Relaxed structures from a DFT study of the etch step (*N)2(*NH)SiF + HF(g) + NH3(g) → (*N)2SiF2 + *NH2 + NH3(g) (HF breaking the Si-N back bond (to *NH), with NH3 as the proton's relay) on amorphous Si3N4 with 4.3 NH2 and 4.3 NH per nm²

They can include metastable forms, forms that only their symmetry keeps from distorting, and reference structures, such as a clean host or a free molecule. Many lattices were held, and may come from another functional. Learned potentials proposed many of the starting structures, and made any amorphous part.

A slab (2 F, 27 H, 45 N and 31 Si atoms), relaxed in r2SCAN+rVV10 with the first 39 atoms held:
105
Lattice="10.7284 0 0 0.5929 10.8538 0 0 0 22.5" pbc="T T F"
H 2.188 4.547 6
H 5.754 2.33 6.18
H 10.494 4.261 6.169
H 3.997 7.335 6.398
H 6.981 8.052 6.418
H 3.483 2.948 6.589
H 6.258 10.457 6.727
H 5.228 4.859 6.786
Si 1.007 4.577 6.898
H 1.956 8.568 7.009
H 10.335 1.802 7.179
N 3.734 6.919 7.282
Si 5.192 1.868 7.478
N 3.711 2.662 7.536
N 8.811 6.255 7.483
H 2.967 10.382 7.474
N 5.474 0.144 7.553
H 8.732 0.884 7.606
H 11.187 8.916 7.608
N 0.959 6.191 7.706
Si 7.428 7.49 7.714
N 8.138 0.096 7.828
Si 4.791 5.75 7.882
Si 2.231 7.385 7.867
N 10.335 8.554 8.019
N 1.193 3.546 8.275
Si 10.277 6.88 8.401
N 3.258 10.443 8.433
Si 10.619 2.415 8.501
N 6.178 6.616 8.522
Si 6.697 0.455 8.707
N 6.376 2.136 8.839
Si 2.889 3.427 8.774
Si 9.291 9.658 8.783
Si 8.696 4.95 8.914
N 7.897 8.588 8.904
N 9.094 3.269 8.985
N 3.942 4.813 9.137
N 2.371 7.853 9.543
Si 2.262 0.792 9.609
N 0.55 1.152 9.554
Si 3.489 9.267 9.645
Si 7.507 3.02 9.825
N 9.802 5.962 9.781
N 7.268 4.741 9.891
N 3.061 2.279 9.991
N 4.986 8.629 9.971
Si 6.636 8.943 10.039
Si 6.413 6.206 10.213
N 9.643 10.57 10.281
N 7.105 10.547 10.362
Si 3.914 5.091 10.806
N 3.465 10.589 10.808
Si 10.517 0.293 10.885
Si 2.008 7.058 11.107
N 6.932 7.62 11.146
N 4.992 6.266 11.22
N 2.311 5.31 11.288
Si 10.04 5.756 11.445
N 7.678 2.497 11.491
Si 8.443 10.365 11.501
Si 3.495 2.414 11.638
Si 4.775 7.962 11.612
N 0.996 9.7 11.557
N 4.558 3.775 11.787
N 10.491 4.122 11.825
N 0.428 7.027 11.753
N 3.078 8.009 12.119
N 4.717 1.388 12.212
N 10.431 1.377 12.246
N 9.021 8.796 12.187
Si 9.393 2.788 12.316
Si 4.423 10.773 12.279
Si 6.098 2.734 12.436
Si 1.404 4.268 12.412
Si 10.683 8.571 12.353
N 8.75 6.056 12.51
Si 7.945 7.537 12.521
N 2.116 2.698 12.583
N 5.259 9.326 12.597
H 4.412 4.236 12.696
Si 2.176 9.39 12.801
H 8.247 5.266 12.898
F 6.528 4.269 12.994
N 7.654 0.118 13.061
N 2.348 0.011 13.302
Si 1.202 1.373 13.27
H 5.937 9.238 13.348
H 7.253 0.945 13.448
N 0.872 8.831 13.818
H 8.691 10.411 13.769
F 6.275 2.236 13.99
N 9.04 3.155 13.956
N 1.578 4.951 13.975
N 7.102 7.734 14.016
H 1.232 5.88 14.164
H 9.387 4.047 14.282
H 6.474 6.985 14.287
H 8.144 2.947 14.373
H 0.972 8.172 14.578
H 1.456 4.323 14.76
H 7.694 7.956 14.807
N 0.744 1.679 14.878
H 10.51 1.942 15.05
H 1.134 1.082 15.591

A slab (2 F, 30 H, 46 N and 31 Si atoms), relaxed in r2SCAN+rVV10 with the first 39 atoms held:
109
Lattice="10.7284 0 0 0.5929 10.8538 0 0 0 25" pbc="T T F"
H 2.188 4.547 6
H 5.754 2.33 6.18
H 10.494 4.261 6.169
H 3.997 7.335 6.398
H 6.981 8.052 6.418
H 3.483 2.948 6.589
H 6.258 10.457 6.727
H 5.228 4.859 6.786
Si 1.007 4.577 6.898
H 1.956 8.568 7.009
H 10.335 1.802 7.179
N 3.734 6.919 7.282
Si 5.192 1.868 7.478
N 3.711 2.662 7.536
N 8.811 6.255 7.483
H 2.967 10.382 7.474
N 5.474 0.144 7.553
H 8.732 0.884 7.606
H 11.187 8.916 7.608
N 0.959 6.191 7.706
Si 7.428 7.49 7.714
N 8.138 0.096 7.828
Si 4.791 5.75 7.882
Si 2.231 7.385 7.867
N 10.335 8.554 8.019
N 1.193 3.546 8.275
Si 10.277 6.88 8.401
N 3.258 10.443 8.433
Si 10.619 2.415 8.501
N 6.178 6.616 8.522
Si 6.697 0.455 8.707
N 6.376 2.136 8.839
Si 2.889 3.427 8.774
Si 9.291 9.658 8.783
Si 8.696 4.95 8.914
N 7.897 8.588 8.904
N 9.094 3.269 8.985
N 3.942 4.813 9.137
N 2.371 7.853 9.543
Si 2.201 0.775 9.619
N 0.483 1.081 9.583
Si 3.509 9.246 9.631
Si 7.538 2.999 9.776
N 9.821 5.941 9.772
N 7.282 4.707 9.916
N 3.061 2.227 10.003
N 5.035 8.683 10.098
Si 6.736 8.955 10.149
Si 6.475 6.213 10.218
N 7.027 10.666 10.306
N 9.591 10.425 10.41
Si 3.978 5.045 10.842
N 3.269 10.504 10.827
Si 10.524 0.118 10.974
Si 1.947 7.011 11.115
N 7.167 7.577 11.126
Si 7.735 0.426 11.241
N 8.111 2.148 11.173
N 2.349 5.291 11.297
N 5.064 6.258 11.253
Si 10.024 5.64 11.422
Si 3.642 2.379 11.64
N 4.666 3.698 11.609
N 10.587 4.017 11.734
Si 4.688 7.905 11.659
N 11.087 6.931 11.813
N 0.831 9.535 11.813
Si 9.523 2.673 12.172
N 3.016 7.923 12.157
N 10.531 1.252 12.309
Si 4.163 10.561 12.297
N 4.534 1.097 12.351
H 5.241 3.894 12.416
Si 1.462 4.187 12.375
N 8.652 5.761 12.418
N 2.224 2.636 12.598
Si 7.838 7.221 12.669
Si 10.611 8.352 12.674
N 5.196 9.222 12.683
N 7.283 0.264 12.926
Si 2.084 9.211 12.962
H 8.597 5.013 13.117
N 8.978 8.421 13.089
Si 1.274 1.344 13.311
H 8.587 9.334 13.322
Si 5.819 0.994 13.434
N 2.826 10.707 13.403
H 8.05 0.567 13.532
N 8.869 3.126 13.696
H 5.185 8.984 13.676
N 6.699 7.073 13.945
F 6.089 2.485 13.971
H 7.935 2.861 13.965
N 1.338 4.788 14.001
H 6.074 6.28 13.972
H 0.764 5.617 14.106
N 0.949 8.545 14.054
H 9.519 3.047 14.472
H 2.23 4.961 14.454
H 1.152 7.797 14.7
F 5.372 0.265 14.783
N 0.826 1.824 14.889
H 6.986 7.335 14.877
H 1.118 2.743 15.196
H 0.797 1.146 15.634
H 4.203 9.93 15.603
N 3.891 8.975 15.754
H 2.898 9.041 15.956
H 4.345 8.642 16.598

A slab (2 F, 30 H, 46 N and 31 Si atoms), relaxed in r2SCAN+rVV10 with the first 39 atoms held:
109
Lattice="10.7284 0 0 0.5929 10.8538 0 0 0 25" pbc="T T F"
H 2.188 4.547 6
H 5.754 2.33 6.18
H 10.494 4.261 6.169
H 3.997 7.335 6.398
H 6.981 8.052 6.418
H 3.483 2.948 6.589
H 6.258 10.457 6.727
H 5.228 4.859 6.786
Si 1.007 4.577 6.898
H 1.956 8.568 7.009
H 10.335 1.802 7.179
N 3.734 6.919 7.282
Si 5.192 1.868 7.478
N 3.711 2.662 7.536
N 8.811 6.255 7.483
H 2.967 10.382 7.474
N 5.474 0.144 7.553
H 8.732 0.884 7.606
H 11.187 8.916 7.608
N 0.959 6.191 7.706
Si 7.428 7.49 7.714
N 8.138 0.096 7.828
Si 4.791 5.75 7.882
Si 2.231 7.385 7.867
N 10.335 8.554 8.019
N 1.193 3.546 8.275
Si 10.277 6.88 8.401
N 3.258 10.443 8.433
Si 10.619 2.415 8.501
N 6.178 6.616 8.522
Si 6.697 0.455 8.707
N 6.376 2.136 8.839
Si 2.889 3.427 8.774
Si 9.291 9.658 8.783
Si 8.696 4.95 8.914
N 7.897 8.588 8.904
N 9.094 3.269 8.985
N 3.942 4.813 9.137
N 2.371 7.853 9.543
Si 2.261 0.791 9.609
N 0.552 1.155 9.555
Si 3.494 9.265 9.643
Si 7.505 3.022 9.83
N 9.791 5.966 9.778
N 7.265 4.737 9.884
N 3.057 2.278 9.991
N 4.993 8.633 9.983
Si 6.647 8.939 10.051
Si 6.419 6.204 10.215
N 9.658 10.57 10.277
N 7.117 10.545 10.37
Si 3.928 5.087 10.807
N 3.462 10.586 10.808
Si 10.527 0.302 10.893
Si 2.012 7.059 11.109
N 6.952 7.607 11.141
N 4.998 6.268 11.227
N 2.34 5.316 11.336
Si 10.038 5.755 11.435
N 7.69 2.495 11.497
Si 8.466 10.368 11.499
Si 3.513 2.43 11.626
Si 4.773 7.961 11.619
N 0.988 9.704 11.562
N 4.602 3.764 11.743
N 0.422 7.038 11.71
N 10.491 4.116 11.796
N 3.076 8.009 12.125
N 4.706 1.379 12.209
N 9.003 8.789 12.191
N 10.477 1.392 12.261
Si 9.387 2.79 12.327
Si 10.671 8.564 12.341
Si 4.415 10.767 12.278
Si 1.374 4.281 12.416
Si 6.108 2.645 12.473
N 8.745 6.033 12.501
Si 7.943 7.513 12.531
N 2.161 2.747 12.604
N 5.265 9.327 12.598
H 4.509 4.231 12.653
Si 2.161 9.382 12.799
N 7.772 0.154 13.056
F 6.497 4.165 13.089
H 8.531 5.299 13.169
N 2.332 0.008 13.303
Si 1.242 1.42 13.27
H 7.717 1.085 13.41
H 5.875 9.212 13.401
H 8.788 10.406 13.744
N 0.863 8.8 13.817
N 8.98 3.15 13.946
F 6.272 2.099 14.003
N 1.25 4.925 14.012
N 7.11 7.696 14.029
H 0.386 5.397 14.245
H 8.036 3.13 14.3
H 2.035 5.432 14.402
H 6.587 6.901 14.375
H 1.016 8.055 14.486
H 9.651 2.781 14.618
H 7.641 8.1 14.789
N 0.798 1.838 14.876
H 1.204 2.707 15.208
H 3.211 10.046 15.519
H 0.873 1.112 15.575
N 2.848 9.406 16.222
H 1.839 9.521 16.203
H 3.175 9.729 17.126

A slab (2 F, 30 H, 46 N and 31 Si atoms), relaxed in r2SCAN+rVV10 with the first 39 atoms held:
109
Lattice="10.7284 0 0 0.5929 10.8538 0 0 0 25" pbc="T T F"
H 2.188 4.547 6
H 5.754 2.33 6.18
H 10.494 4.261 6.169
H 3.997 7.335 6.398
H 6.981 8.052 6.418
H 3.483 2.948 6.589
H 6.258 10.457 6.727
H 5.228 4.859 6.786
Si 1.007 4.577 6.898
H 1.956 8.568 7.009
H 10.335 1.802 7.179
N 3.734 6.919 7.282
Si 5.192 1.868 7.478
N 3.711 2.662 7.536
N 8.811 6.255 7.483
H 2.967 10.382 7.474
N 5.474 0.144 7.553
H 8.732 0.884 7.606
H 11.187 8.916 7.608
N 0.959 6.191 7.706
Si 7.428 7.49 7.714
N 8.138 0.096 7.828
Si 4.791 5.75 7.882
Si 2.231 7.385 7.867
N 10.335 8.554 8.019
N 1.193 3.546 8.275
Si 10.277 6.88 8.401
N 3.258 10.443 8.433
Si 10.619 2.415 8.501
N 6.178 6.616 8.522
Si 6.697 0.455 8.707
N 6.376 2.136 8.839
Si 2.889 3.427 8.774
Si 9.291 9.658 8.783
Si 8.696 4.95 8.914
N 7.897 8.588 8.904
N 9.094 3.269 8.985
N 3.942 4.813 9.137
N 2.371 7.853 9.543
Si 2.254 0.794 9.618
N 0.532 1.145 9.578
Si 3.483 9.26 9.634
Si 7.497 3.034 9.823
N 9.808 5.955 9.783
N 7.27 4.74 9.882
N 3.083 2.259 9.991
N 4.977 8.637 10.029
Si 6.64 8.906 10.042
Si 6.427 6.202 10.219
N 7.094 10.527 10.338
N 9.633 10.523 10.324
Si 3.924 5.097 10.823
N 3.399 10.555 10.812
Si 10.508 0.277 10.913
Si 1.962 7.065 11.099
N 7.05 7.583 11.089
N 5.01 6.285 11.244
N 2.296 5.345 11.263
N 7.769 2.453 11.439
Si 10.028 5.731 11.446
Si 8.408 10.321 11.517
Si 3.644 2.454 11.615
N 4.642 3.795 11.631
Si 4.706 7.94 11.642
N 0.94 9.684 11.622
N 11.103 7.05 11.75
N 10.528 4.096 11.818
N 4.724 1.261 12.2
N 3.024 7.99 12.154
N 10.457 1.352 12.307
Si 9.406 2.784 12.302
Si 4.357 10.701 12.26
Si 6.428 1.728 12.441
Si 1.459 4.264 12.385
Si 10.61 8.561 12.405
N 8.934 8.852 12.383
N 8.703 5.989 12.486
N 2.214 2.697 12.552
H 4.956 4.089 12.55
Si 7.895 7.476 12.57
N 5.265 9.284 12.611
Si 2.126 9.364 12.835
N 7.339 0.378 12.897
Si 1.271 1.419 13.223
H 8.649 5.312 13.247
N 2.919 10.83 13.319
H 5.532 9.115 13.575
F 6.246 2.738 13.69
H 7.629 10.64 13.67
N 8.942 3.236 13.895
N 1.616 5.006 13.929
N 0.833 8.797 13.884
H 1.446 6.001 13.967
N 7.01 7.48 14.027
H 8.062 2.968 14.305
H 6.815 6.6 14.481
H 9.706 3.227 14.563
H 0.966 8.066 14.573
H 8.996 0.654 14.75
H 1.201 4.536 14.722
H 7.129 8.238 14.696
N 0.87 1.968 14.821
H 10.328 10.048 14.948
H 1.718 2.178 15.339
H 0.327 1.32 15.378
F 7.36 9.906 15.434
N 9.654 10.702 15.375
H 8.403 10.215 15.458
H 9.403 0.146 16.282

A slab (2 F, 30 H, 46 N and 31 Si atoms), relaxed in r2SCAN+rVV10 with the first 39 atoms held:
109
Lattice="10.7284 0 0 0.5929 10.8538 0 0 0 25" pbc="T T F"
H 2.188 4.547 6
H 5.754 2.33 6.18
H 10.494 4.261 6.169
H 3.997 7.335 6.398
H 6.981 8.052 6.418
H 3.483 2.948 6.589
H 6.258 10.457 6.727
H 5.228 4.859 6.786
Si 1.007 4.577 6.898
H 1.956 8.568 7.009
H 10.335 1.802 7.179
N 3.734 6.919 7.282
Si 5.192 1.868 7.478
N 3.711 2.662 7.536
N 8.811 6.255 7.483
H 2.967 10.382 7.474
N 5.474 0.144 7.553
H 8.732 0.884 7.606
H 11.187 8.916 7.608
N 0.959 6.191 7.706
Si 7.428 7.49 7.714
N 8.138 0.096 7.828
Si 4.791 5.75 7.882
Si 2.231 7.385 7.867
N 10.335 8.554 8.019
N 1.193 3.546 8.275
Si 10.277 6.88 8.401
N 3.258 10.443 8.433
Si 10.619 2.415 8.501
N 6.178 6.616 8.522
Si 6.697 0.455 8.707
N 6.376 2.136 8.839
Si 2.889 3.427 8.774
Si 9.291 9.658 8.783
Si 8.696 4.95 8.914
N 7.897 8.588 8.904
N 9.094 3.269 8.985
N 3.942 4.813 9.137
N 2.371 7.853 9.543
Si 2.258 0.794 9.619
N 0.537 1.147 9.575
Si 3.486 9.259 9.635
Si 7.496 3.032 9.822
N 9.803 5.963 9.778
N 7.274 4.741 9.888
N 3.085 2.26 9.993
N 4.979 8.635 10.023
Si 6.641 8.913 10.043
Si 6.428 6.205 10.219
N 7.099 10.531 10.338
N 9.639 10.528 10.321
Si 3.93 5.087 10.825
N 3.407 10.555 10.814
Si 10.513 0.283 10.912
Si 1.975 7.055 11.106
N 7.034 7.591 11.1
N 5.011 6.279 11.243
N 2.307 5.33 11.292
N 7.772 2.444 11.433
Si 10.019 5.744 11.435
Si 8.416 10.326 11.518
Si 3.65 2.45 11.617
N 4.654 3.786 11.624
Si 4.727 7.938 11.64
N 0.947 9.691 11.625
N 0.384 7.04 11.749
N 10.508 4.105 11.784
N 4.728 1.261 12.209
N 3.038 7.986 12.151
N 10.467 1.367 12.3
Si 9.405 2.784 12.282
Si 4.366 10.699 12.264
Si 1.419 4.231 12.364
Si 10.621 8.557 12.394
N 8.949 8.848 12.36
Si 6.44 1.716 12.451
H 5.016 4.072 12.527
N 8.715 6.011 12.495
N 2.217 2.699 12.56
Si 7.896 7.492 12.578
N 5.271 9.285 12.608
Si 2.138 9.355 12.83
N 7.354 0.372 12.899
H 8.549 5.265 13.169
Si 1.28 1.398 13.257
N 2.929 10.818 13.324
H 5.6 9.135 13.556
F 6.27 2.737 13.691
H 7.687 10.652 13.72
N 8.96 3.296 13.859
N 0.849 8.767 13.876
N 1.274 4.813 14
N 7.027 7.527 14.041
H 0.811 5.711 14.086
H 8.188 2.928 14.391
H 9.698 3.679 14.434
H 2.142 4.846 14.525
H 6.894 6.665 14.548
H 1.005 7.997 14.517
H 9.231 0.618 14.615
H 7.175 8.329 14.668
N 0.889 1.678 14.914
H 10.457 9.988 14.887
H 0.711 2.651 15.14
F 7.473 9.931 15.272
N 9.802 10.694 15.277
H 8.731 10.302 15.355
H 1.647 1.351 15.504
H 9.595 0.187 16.149

A slab (2 F, 30 H, 46 N and 31 Si atoms), relaxed in r2SCAN+rVV10 with the first 39 atoms held:
109
Lattice="10.7284 0 0 0.5929 10.8538 0 0 0 25" pbc="T T F"
H 2.188 4.547 6
H 5.754 2.33 6.18
H 10.494 4.261 6.169
H 3.997 7.335 6.398
H 6.981 8.052 6.418
H 3.483 2.948 6.589
H 6.258 10.457 6.727
H 5.228 4.859 6.786
Si 1.007 4.577 6.898
H 1.956 8.568 7.009
H 10.335 1.802 7.179
N 3.734 6.919 7.282
Si 5.192 1.868 7.478
N 3.711 2.662 7.536
N 8.811 6.255 7.483
H 2.967 10.382 7.474
N 5.474 0.144 7.553
H 8.732 0.884 7.606
H 11.187 8.916 7.608
N 0.959 6.191 7.706
Si 7.428 7.49 7.714
N 8.138 0.096 7.828
Si 4.791 5.75 7.882
Si 2.231 7.385 7.867
N 10.335 8.554 8.019
N 1.193 3.546 8.275
Si 10.277 6.88 8.401
N 3.258 10.443 8.433
Si 10.619 2.415 8.501
N 6.178 6.616 8.522
Si 6.697 0.455 8.707
N 6.376 2.136 8.839
Si 2.889 3.427 8.774
Si 9.291 9.658 8.783
Si 8.696 4.95 8.914
N 7.897 8.588 8.904
N 9.094 3.269 8.985
N 3.942 4.813 9.137
N 2.371 7.853 9.543
Si 2.214 0.775 9.627
N 0.491 1.084 9.583
Si 3.514 9.248 9.625
Si 7.539 2.992 9.78
N 9.822 5.944 9.772
N 7.289 4.709 9.928
N 3.073 2.229 10.009
N 5.029 8.661 10.072
Si 6.728 8.968 10.14
Si 6.476 6.213 10.215
N 7.022 10.666 10.289
N 9.577 10.424 10.407
Si 3.988 5.031 10.845
N 3.299 10.502 10.834
Si 10.503 0.132 10.948
Si 1.957 6.999 11.104
N 7.15 7.586 11.126
N 8.112 2.14 11.17
Si 7.711 0.406 11.297
N 2.356 5.281 11.307
N 5.066 6.25 11.258
Si 10.026 5.636 11.418
Si 3.683 2.363 11.647
N 4.684 3.695 11.613
Si 4.689 7.897 11.636
N 10.58 4.01 11.72
N 11.101 6.923 11.808
N 0.837 9.544 11.771
Si 9.51 2.664 12.156
N 3.014 7.915 12.156
N 10.538 1.256 12.302
Si 4.209 10.572 12.306
N 4.567 1.103 12.387
H 5.3 3.871 12.394
Si 1.459 4.165 12.355
N 8.678 5.793 12.438
N 2.241 2.628 12.59
Si 10.603 8.362 12.607
N 5.203 9.206 12.646
Si 7.85 7.25 12.653
N 7.342 0.21 12.932
Si 2.088 9.228 12.912
H 8.491 4.979 13.027
N 8.98 8.464 13.044
H 8.547 9.412 13.101
Si 1.292 1.327 13.259
Si 5.937 0.949 13.423
N 2.84 10.7 13.395
H 5.48 9.022 13.604
N 8.883 3.173 13.671
H 6.07 6.343 13.92
F 6.154 2.452 13.99
N 1.274 4.737 13.998
N 6.716 7.122 13.954
N 0.922 8.593 14.023
H 8.533 0.166 14.131
H 8.056 2.763 14.078
H 0.807 5.635 14.067
H 9.523 3.558 14.352
H 2.145 4.792 14.516
H 1.127 7.844 14.672
H 10.379 9.978 14.745
F 5.419 0.222 14.765
N 0.823 1.683 14.906
H 7.118 7.184 14.881
N 9.836 10.846 14.937
H 9.956 0.762 15.007
H 0.75 2.689 15.061
H 1.519 1.321 15.551
H 9.325 10.74 15.808

A slab (2 F, 27 H, 45 N and 31 Si atoms), relaxed in r2SCAN+rVV10 with the first 39 atoms held:
105
Lattice="10.7284 0 0 0.5929 10.8538 0 0 0 25" pbc="T T F"
H 2.188 4.547 6
H 5.754 2.33 6.18
H 10.494 4.261 6.169
H 3.997 7.335 6.398
H 6.981 8.052 6.418
H 3.483 2.948 6.589
H 6.258 10.457 6.727
H 5.228 4.859 6.786
Si 1.007 4.577 6.898
H 1.956 8.568 7.009
H 10.335 1.802 7.179
N 3.734 6.919 7.282
Si 5.192 1.868 7.478
N 3.711 2.662 7.536
N 8.811 6.255 7.483
H 2.967 10.382 7.474
N 5.474 0.144 7.553
H 8.732 0.884 7.606
H 11.187 8.916 7.608
N 0.959 6.191 7.706
Si 7.428 7.49 7.714
N 8.138 0.096 7.828
Si 4.791 5.75 7.882
Si 2.231 7.385 7.867
N 10.335 8.554 8.019
N 1.193 3.546 8.275
Si 10.277 6.88 8.401
N 3.258 10.443 8.433
Si 10.619 2.415 8.501
N 6.178 6.616 8.522
Si 6.697 0.455 8.707
N 6.376 2.136 8.839
Si 2.889 3.427 8.774
Si 9.291 9.658 8.783
Si 8.696 4.95 8.914
N 7.897 8.588 8.904
N 9.094 3.269 8.985
N 3.942 4.813 9.137
N 2.371 7.853 9.543
Si 2.262 0.792 9.609
N 0.549 1.152 9.555
Si 3.489 9.267 9.644
Si 7.507 3.02 9.824
N 9.802 5.961 9.781
N 7.268 4.741 9.89
N 3.062 2.279 9.991
N 4.986 8.628 9.971
Si 6.636 8.942 10.039
Si 6.413 6.207 10.213
N 9.642 10.569 10.283
N 7.104 10.547 10.361
Si 3.913 5.093 10.806
N 3.465 10.588 10.807
Si 10.516 0.293 10.886
Si 2.006 7.059 11.106
N 6.935 7.619 11.145
N 4.992 6.267 11.221
N 2.309 5.311 11.285
Si 10.039 5.758 11.446
N 7.678 2.498 11.489
Si 8.439 10.367 11.503
Si 3.495 2.413 11.637
Si 4.772 7.962 11.611
N 0.996 9.701 11.556
N 4.556 3.776 11.79
N 10.49 4.124 11.825
N 0.426 7.029 11.752
N 3.077 8.009 12.118
N 4.718 1.388 12.209
N 10.43 1.376 12.248
N 9.02 8.799 12.193
Si 9.394 2.788 12.318
Si 4.424 10.774 12.277
Si 6.099 2.743 12.432
Si 1.405 4.269 12.411
Si 10.682 8.573 12.355
N 8.752 6.058 12.514
Si 7.945 7.539 12.522
N 2.114 2.698 12.579
N 5.26 9.325 12.594
H 4.405 4.236 12.699
Si 2.176 9.391 12.8
H 8.231 5.268 12.88
F 6.536 4.279 12.982
N 7.644 0.123 13.06
N 2.349 0.011 13.301
Si 1.203 1.374 13.272
H 5.934 9.235 13.349
H 7.22 0.94 13.444
N 0.873 8.832 13.819
H 8.672 10.417 13.775
F 6.266 2.251 13.99
N 9.046 3.153 13.959
N 1.587 4.953 13.972
N 7.098 7.736 14.016
H 1.248 5.886 14.158
H 9.343 4.069 14.268
H 6.465 6.989 14.282
H 8.161 2.909 14.381
H 0.972 8.175 14.58
H 1.455 4.329 14.759
H 7.691 7.947 14.81
N 0.751 1.679 14.88
H 10.523 1.961 15.054
H 1.135 1.078 15.593

A slab (2 F, 27 H, 45 N and 31 Si atoms), relaxed in r2SCAN+rVV10 with the first 39 atoms held:
105
Lattice="10.7284 0 0 0.5929 10.8538 0 0 0 25" pbc="T T F"
H 2.188 4.547 6
H 5.754 2.33 6.18
H 10.494 4.261 6.169
H 3.997 7.335 6.398
H 6.981 8.052 6.418
H 3.483 2.948 6.589
H 6.258 10.457 6.727
H 5.228 4.859 6.786
Si 1.007 4.577 6.898
H 1.956 8.568 7.009
H 10.335 1.802 7.179
N 3.734 6.919 7.282
Si 5.192 1.868 7.478
N 3.711 2.662 7.536
N 8.811 6.255 7.483
H 2.967 10.382 7.474
N 5.474 0.144 7.553
H 8.732 0.884 7.606
H 11.187 8.916 7.608
N 0.959 6.191 7.706
Si 7.428 7.49 7.714
N 8.138 0.096 7.828
Si 4.791 5.75 7.882
Si 2.231 7.385 7.867
N 10.335 8.554 8.019
N 1.193 3.546 8.275
Si 10.277 6.88 8.401
N 3.258 10.443 8.433
Si 10.619 2.415 8.501
N 6.178 6.616 8.522
Si 6.697 0.455 8.707
N 6.376 2.136 8.839
Si 2.889 3.427 8.774
Si 9.291 9.658 8.783
Si 8.696 4.95 8.914
N 7.897 8.588 8.904
N 9.094 3.269 8.985
N 3.942 4.813 9.137
N 2.371 7.853 9.543
Si 2.259 0.79 9.61
N 0.547 1.153 9.56
Si 3.492 9.266 9.643
Si 7.504 3.024 9.828
N 9.797 5.966 9.783
N 7.262 4.738 9.879
N 3.053 2.279 9.994
N 4.988 8.628 9.976
Si 6.639 8.938 10.042
Si 6.417 6.204 10.215
N 9.643 10.569 10.281
N 7.106 10.544 10.364
Si 3.919 5.094 10.804
N 3.467 10.588 10.806
Si 10.514 0.293 10.889
Si 2.011 7.06 11.104
N 6.945 7.613 11.142
N 4.995 6.268 11.224
N 2.318 5.316 11.288
Si 10.044 5.75 11.444
N 7.678 2.511 11.501
Si 8.445 10.35 11.499
Si 3.502 2.42 11.634
Si 4.773 7.962 11.617
N 0.991 9.699 11.554
N 0.433 7.027 11.746
N 4.563 3.775 11.769
N 10.51 4.114 11.811
N 3.076 8.012 12.121
N 4.715 1.389 12.215
N 9.015 8.782 12.185
N 10.433 1.379 12.26
Si 9.378 2.806 12.318
Si 10.678 8.565 12.349
Si 4.422 10.773 12.277
Si 1.413 4.281 12.412
Si 6.096 2.719 12.457
N 8.738 6.025 12.489
Si 7.949 7.507 12.523
N 2.139 2.715 12.606
N 5.259 9.326 12.6
H 4.43 4.24 12.678
Si 2.171 9.394 12.797
N 7.683 0.112 13.055
F 6.477 4.234 13.052
Si 1.205 1.395 13.24
H 8.525 5.281 13.152
N 2.339 0.018 13.293
H 7.339 0.965 13.436
H 5.934 9.234 13.354
N 0.865 8.838 13.818
H 8.694 10.383 13.761
N 8.953 3.277 13.907
F 6.287 2.174 13.998
N 1.59 4.999 13.963
N 7.114 7.708 14.021
H 1.258 5.946 14.083
H 6.526 6.937 14.318
H 8.117 2.951 14.368
H 9.736 3.326 14.548
H 0.968 8.181 14.58
N 0.702 1.808 14.84
H 1.339 4.42 14.755
H 7.692 7.991 14.802
H 10.604 1.309 15.149
H 1.432 1.664 15.531

A slab (2 F, 30 H, 46 N and 31 Si atoms), relaxed in r2SCAN+rVV10 with the first 39 atoms held:
109
Lattice="10.7284 0 0 0.5929 10.8538 0 0 0 25" pbc="T T F"
H 2.188 4.547 6
H 5.754 2.33 6.18
H 10.494 4.261 6.169
H 3.997 7.335 6.398
H 6.981 8.052 6.418
H 3.483 2.948 6.589
H 6.258 10.457 6.727
H 5.228 4.859 6.786
Si 1.007 4.577 6.898
H 1.956 8.568 7.009
H 10.335 1.802 7.179
N 3.734 6.919 7.282
Si 5.192 1.868 7.478
N 3.711 2.662 7.536
N 8.811 6.255 7.483
H 2.967 10.382 7.474
N 5.474 0.144 7.553
H 8.732 0.884 7.606
H 11.187 8.916 7.608
N 0.959 6.191 7.706
Si 7.428 7.49 7.714
N 8.138 0.096 7.828
Si 4.791 5.75 7.882
Si 2.231 7.385 7.867
N 10.335 8.554 8.019
N 1.193 3.546 8.275
Si 10.277 6.88 8.401
N 3.258 10.443 8.433
Si 10.619 2.415 8.501
N 6.178 6.616 8.522
Si 6.697 0.455 8.707
N 6.376 2.136 8.839
Si 2.889 3.427 8.774
Si 9.291 9.658 8.783
Si 8.696 4.95 8.914
N 7.897 8.588 8.904
N 9.094 3.269 8.985
N 3.942 4.813 9.137
N 2.371 7.853 9.543
Si 2.259 0.794 9.619
N 0.539 1.144 9.569
Si 3.486 9.259 9.634
Si 7.495 3.033 9.823
N 9.8 5.965 9.778
N 7.274 4.743 9.889
N 3.084 2.261 9.995
N 4.981 8.635 10.016
Si 6.642 8.917 10.044
Si 6.429 6.206 10.219
N 7.104 10.534 10.341
N 9.643 10.524 10.317
Si 3.931 5.084 10.826
N 3.408 10.555 10.816
Si 10.515 0.282 10.905
Si 1.976 7.052 11.102
N 7.026 7.596 11.11
N 5.012 6.277 11.243
N 2.309 5.327 11.294
N 7.77 2.445 11.431
Si 10.017 5.745 11.435
Si 8.424 10.328 11.52
Si 3.651 2.448 11.62
N 4.656 3.784 11.624
Si 4.73 7.938 11.632
N 0.95 9.693 11.626
N 0.386 7.039 11.743
N 10.504 4.106 11.783
N 3.041 7.984 12.143
N 4.731 1.259 12.211
N 10.471 1.37 12.283
Si 9.403 2.779 12.28
Si 4.367 10.7 12.267
Si 1.415 4.229 12.362
Si 10.629 8.556 12.392
N 8.96 8.849 12.355
Si 6.446 1.714 12.457
H 5.022 4.066 12.526
N 8.716 6.016 12.501
N 2.218 2.698 12.565
Si 7.906 7.502 12.58
N 5.264 9.283 12.607
Si 2.144 9.352 12.823
N 7.367 0.373 12.898
Si 1.27 1.396 13.244
H 8.541 5.265 13.169
N 2.924 10.82 13.326
H 5.633 9.123 13.538
F 6.272 2.733 13.694
H 7.793 10.691 13.762
N 8.956 3.31 13.853
N 0.867 8.741 13.872
N 1.259 4.804 14.002
H 0.75 5.677 14.093
N 7.058 7.575 14.058
H 8.266 2.831 14.411
H 9.718 3.669 14.414
H 2.127 4.88 14.522
H 1.046 7.942 14.47
H 6.88 6.722 14.566
H 7.261 8.362 14.684
N 0.841 1.688 14.899
H 10.565 9.838 15.046
H 0.714 2.676 15.104
F 7.65 9.997 15.336
H 9.752 0.571 15.35
H 1.576 1.34 15.507
H 8.849 10.285 15.494
N 10.01 10.496 15.63
H 10.276 10.36 16.6
